Calculations on orthorhombic AuH4La (Cmmm, #65) (under 4.5 GPa pressure) with PBE+D3(BJ) yield a density of states within about 0.2 eV of the Fermi level of 0.090 states/eV per atom. With DFT-PBEsol, we obtain for LaCo2GeSi (I4mm) a density of states within about 0.2 eV of the Fermi level of 0.842 states/eV per atom. With DFT-PBEsol, we obtain for LiAg2BN2 (I4/mmm) a density of states within about 0.2 eV of the Fermi level of 0.201 states/eV per atom. Calculations on tetragonal AgAl2Ti (P4/mmm, #123) (under 4.5 GPa pressure) with DFT-PBE yield a density of states within about 0.2 eV of the Fermi level of 0.480 states/eV per atom and a mean Fermi velocity of 4.570 10⁵ m/s. With DFT-r2SCAN, we obtain for monoclinic C3NbTa5 (Cm, #8) (-3% (100) biaxial strain, out-of-plane dimension fixed) a density of states within about 0.2 eV of the Fermi level of 0.220 states/eV per atom, an energy relative to the unstrained cell of 54.50 meV/atom and a mean in-plane stress, positive in tension of -22.75 GPa. Calculations on cubic CdLi2Sn (Fm-3m, #225) with DFT-r2SCAN yield a density of states within about 0.2 eV of the Fermi level of 0.326 states/eV per atom and a mean Fermi velocity of 9.396 10⁵ m/s. Calculations on tetragonal cupric oxide (CuO) (P42/mmc, #131) ((100)-plane biaxial strain: +1.5%) with DFT-PBEsol yield a density of states within about 0.2 eV of the Fermi level of 0.555 states/eV per atom, a mean Fermi velocity of 3.004 10⁵ m/s, an energy relative to the unstrained cell of 3.929 meV/atom and a mean in-plane stress, positive in tension of 4.496 GPa. With DFT-PBEsol, we obtain for rhombohedral COTi2 (R-3m, #166) ((11-20)-plane biaxial strain: -1%) a density of states within about 0.2 eV of the Fermi level of 0.404 states/eV per atom, an energy relative to the unstrained cell of 3.247 meV/atom and a mean in-plane stress, positive in tension of -5.122 GPa. Calculations on tetragonal Ba2NbO6Sn (P4/mmm, #123) with DFT-PBEsol yield a density of states within about 0.2 eV of the Fermi level of 0.191 states/eV per atom. Calculations on orthorhombic TaTi (Cmmm, #65) ((001)-plane biaxial strain: +3%) with DFT-PBE yield a density of states within about 0.2 eV of the Fermi level of 1.816 states/eV per atom, a mean Fermi velocity of 3.440 10⁵ m/s, an energy relative to the unstrained cell of 17.63 meV/atom and a mean in-plane stress, positive in tension of 4.953 GPa. Calculations on hexagonal C2SbTa (P63mc, #186) (using the SbVC2 cell parameters) with DFT-PBEsol yield a density of states within about 0.2 eV of the Fermi level of 0.383 states/eV per atom. Calculations on tetragonal AsCo2Cu2P (P4mm, #99) with DFT-PBEsol yield a density of states within about 0.2 eV of the Fermi level of 0.629 states/eV per atom.